crystal; system; method; remark; result
amorphous InGaZnO4 of low density (4.75 g/cm³); "Ga atom (bonded to 4 O; 3.19 Å from the defect) at an O vacancy (charge +2; the missing O was bonded to 2 In, 1 Ga and 1 Zn; nearest metals Ga at 2.1 Å, In at 2.2 Å, In at 2.7 Å, Zn at 2.9 Å and Ga at 3.1 Å)"; HSE06 on r²SCAN geometries; "such values missed their lab check; a learned potential made the glass; includes a lasting rearrangement of the glass"; gallium-71 quadrupolar coupling C_Q 25.2 MHz
amorphous form of Ga2O3; Ga atom (bonded to 5 O at 1.90 to 1.98 Å), no defects, quench #4; r²SCAN; "such values missed their lab check; a learned potential made the glass"; "gallium-71 quadrupolar coupling C_Q 31.0 MHz; quadrupolar asymmetry parameter η_Q 0.40"
amorphous ternary oxide containing indium and gallium in a mole ratio of 1 to 5; "Ga atom (bonded to 4 O and 1 H; to 4 O without the defect; 1.83 Å from the defect) at interstitial H (charge -1; as H on metal; nearest metals Ga at 1.7 Å, Ga at 1.8 Å, Ga at 2.3 Å, Ga at 2.8 Å and In at 3.3 Å)"; LAK on r²SCAN geometries; "such values missed their lab check; a learned potential made the glass; usually not the lowest form at this charge"; gallium-71 quadrupolar coupling C_Q -18.6 MHz
amorphous In-Ga-Zn-O (In:Ga:Zn = 1:3:2); "Ga atom (bonded to 4 O; 3.69 Å from the defect) at an O vacancy (charge +2; the missing O was bonded to 2 In and 2 Zn; nearest metals In at 2.0 Å, In at 2.2 Å, Zn at 2.7 Å, Zn at 3.2 Å and Zn at 3.7 Å)"; HSE06 on r²SCAN geometries; "such values missed their lab check; a learned potential made the glass; the sign means little, as η is near 1"; gallium-71 quadrupolar coupling C_Q 9.2 MHz
amorphous In-Ga-Zn oxide (In:Ga:Zn = 2:1:1); "Ga atom (bonded to 4 O; 3.22 Å from the defect) at an O vacancy holding one H (charge -1; as H on metal; the missing O was bonded to 2 Ga and 1 Zn; nearest metals Ga at 1.7 Å, Ga at 1.9 Å, Zn at 2.4 Å, Ga at 2.6 Å and Ga at 3.7 Å)"; LAK on r²SCAN geometries; "such values missed their lab check; a learned potential made the glass; the structure isn't a minimum in HSE06; metals trap two of the electrons, and in HSE06 such forms are almost never as stable as charge +1"; gallium-71 quadrupolar coupling C_Q -17.6 MHz